{"compound": "SrCuNiF6 (strontium copper nickel fluoride)", "space_group": "C2", "method": "hybrid DFT (HSE06)", "average volume per atom [Å^3/atom]": 14.2}
{"compound": "Ti2Ni2GeSi", "space_group": "Pmc21", "system": "(010) surface, 7.0 Å film", "method": "DFT (PBEsol)", "mean density of states in a window of roughly ±0.2 eV centred on EF [states/eV per atom]": 1.051}
{"compound": "Pd5Te (palladium telluride)", "space_group": "Cmmm", "system": "neutral Pd monovacancy (site 1 of 3), palladium-rich, 36 atoms/cell", "method": "SevenNet-l3i5 (machine-learned potential)", "ΔEf [eV]": 0.20}
{"compound": "L21 AlCo2Nb", "system": "Ir-on-Co substitution, 1 out of 16", "method": "DFT (PBEsol)", "a [Å]": 5.920, "mean distance between the dopant and its 8 nearest neighbours [Å]": 2.616, "atomic volume change ΔΩ/Ω0 [%]": 1.290}
{"compound": "6H-SiC", "system": "Mo-on-Si substitution (site 3 of 3), 1 out of 24", "method": "PBEsol+SOC", "remark": "doubtful: the moment doesn't fit the electron count, so bands are partly filled on this k-mesh", "net μ_spin per cell [Bohr magnetons]": 0.929, "highest spin magnetic moment among all atomic sites [Bohr magnetons]": 0.680, "largest magnitude of the atomic orbital moment μL [Bohr magnetons]": 0.019}
{"compound": "Pb4SSe3(001) surface", "space_group": "P21/m", "system": "12.1 Å thick", "method": "HISS", "valence band maximum below the vacuum level [eV]": 4.92}
{"compound": "intermetallic Pt2NiZn", "space_group": "I4/mmm", "system": "Ir-on-Pt substitution, 1 out of 16", "method": "DFT (r2SCAN)", "substitution energy [eV]": 0.65}
{"compound": "BaPdAs (barium palladium arsenide)", "space_group": "P-6m2", "system": "(11-20) facet, 10.8 Å thick", "method": "DFT (r2SCAN)", "calculated bandgap [eV]": 0.00}
{"compound": "IrPd8", "space_group": "I4/mmm", "system": "(001) surface, 5.8 Å film", "method": "DFT (r2SCAN)", "mean density of states in a window of roughly ±0.2 eV centred on EF [states/eV per atom]": 1.952}
{"compound": "Sr8Pt4Cu12PbAs15", "space_group": "I-4m2", "method": "DFT (PBEsol)", "mean density of states in a window of roughly ±0.4 eV centred on EF [states/eV per atom]": 0.367}
{"compound": "YScIn2N4 (yttrium scandium indium nitride)", "space_group": "Cmmm", "method": "DFT (PBEsol)", "mean density of states in a window of roughly ±0.4 eV centred on EF [states/eV per atom]": 0.084}
{"compound": "La5As4S", "space_group": "I4/mmm", "method": "DFT (r2SCAN)", "average volume per atom [Å^3/atom]": 29.0}
{"compound": "Ni4La2GeSi3", "space_group": "P-4m2", "system": "neutral Ni monovacancy (site 1 of 3), periodic cell with 30 atoms", "method": "MGGAC", "mean density of states in a window of roughly ±0.4 eV centred on EF [states/eV per atom]": 0.563}
{"compound": "ZrAuZn2", "space_group": "Fm-3m", "system": "(110) surface, 9.0 Å film", "method": "PET-OMAD-S (machine-learned potential)", "surface energy σ [J/m^2]": 1.28}
{"compound": "La4Cu4O4SSe3", "space_group": "P4mm", "system": "neutral O vacancy, 32-atom cell, from the pure elements", "method": "MACE-MPA-0 (machine-learned potential)", "ΔEf [eV]": 5.43}
{"compound": "V2AuS4 (vanadium gold sulfide)", "space_group": "Imm2", "method": "DFT (r2SCAN)", "mean density of states in a window of roughly ±0.4 eV centred on EF [states/eV per atom]": 0.599}
{"compound": "MgMnIn4S8 (magnesium manganese indium sulfide)", "space_group": "R3m", "method": "r²SCAN+rVV10", "remark": "not the ground state", "highest spin magnetic moment among all atomic sites [Bohr magnetons]": 4.470}
{"compound": "Mg2HgZn2Se5 (magnesium mercury zinc selenide)", "space_group": "I-4m2", "system": "(100) facet, 6.2 Å thick", "method": "DFT (PBEsol)", "EA [eV]": 3.98}
{"compound": "ZrAlMoN3 (zirconium aluminum molybdenum nitride)", "space_group": "I4mm", "system": "S-on-N substitution (next to 4 Al, 1 Mo and 1 Zr), 6.67% S doping", "method": "rev-vdW-DF2", "mean density of states in a window of roughly ±0.4 eV centred on EF [states/eV per atom]": 0.387}
{"compound": "RuAgO4 (ruthenium silver oxide)", "space_group": "C2/c", "system": "neutral interstitial He, periodic cell with 24 atoms", "method": "TM", "mean density of states in a window of roughly ±0.4 eV centred on EF [states/eV per atom]": 0.492}
{"compound": "MgNi4As2 (magnesium nickel arsenide)", "space_group": "P42/mnm", "system": "(001) facet, 7.3 Å thick", "method": "hybrid DFT (HSE06)", "mean density of states in a window of roughly ±0.2 eV centred on EF [states/eV per atom]": 0.559}
{"compound": "ScMnS2 (scandium manganese sulfide)", "space_group": "P4/mmm", "method": "hybrid DFT (HSE06)", "calculated bandgap [eV]": 0.00}
{"compound": "intermetallic ZrNi4Ga", "space_group": "F-43m", "system": "Pb-on-Ga substitution, 1 out of 4", "method": "optB88-vdW", "mean density of states in a window of roughly ±0.4 eV centred on EF [states/eV per atom]": 0.852}
{"compound": "intermetallic Ca3Pd2Au7(100) surface", "space_group": "C2/m", "system": "9.0 Å thick", "method": "DFT (r2SCAN)", "surface energy σ [J/m^2]": 0.94}
{"compound": "CaRuP", "space_group": "P4/nmm", "system": "(100) surface, 12.1 Å film", "method": "HSE12", "mean density of states in a window of roughly ±0.2 eV centred on EF [states/eV per atom]": 0.337}
{"compound": "Cd2Mg2S3Te", "space_group": "P3m1", "system": "Sb-on-Te substitution, 1 out of 4", "method": "BEEF-vdW", "remark": "doubtful: the moment doesn't fit the electron count, so bands are partly filled on this k-mesh", "net μ_spin per cell [Bohr magnetons]": 0.557, "highest spin magnetic moment among all atomic sites [Bohr magnetons]": 0.121}
{"compound": "intermetallic Cu4Al3", "space_group": "R3", "method": "DFT (r2SCAN)", "bulk modulus [GPa]": 134}
{"compound": "Ba2CaMg3", "space_group": "P4/mmm", "system": "La substituting for Ca, 1 in 4", "method": "DFT (r2SCAN)", "a [Å]": 4.221, "unit cell dimension c [Å]": 12.85, "mean distance between the dopant and its 8 nearest neighbours [Å]": 3.476, "atomic volume change ΔΩ/Ω0 [%]": -0.030}
{"compound": "CdCu2SiSe4", "space_group": "Pmn21", "method": "HSEsol", "calculated width of the largest electronic gap close to EF [eV]": 1.601, "calculated HOMO-LUMO energy gap ΔEHL [eV]": 1.601}
{"compound": "Zr2ZnN (zirconium zinc nitride)", "space_group": "Cmcm", "method": "PET-MAD-S 1.6 (machine-learned potential)", "enthalpy of formation [eV per atom]": -1.18}
{"compound": "Ti4C3O", "space_group": "Cmmm", "system": "neutral O monovacancy, periodic cell with 32 atoms", "method": "DFT (r2SCAN)", "average outward relaxation of the first-neighbor shell around the defect [Å]": 0.041, "largest atomic shift in the host crystal [Å]": 0.059}
{"compound": "FrLuSe2", "space_group": "R-3m", "system": "(11-20) surface, 8.2 Å film", "method": "hybrid DFT (HSE06)", "EA [eV]": 1.92}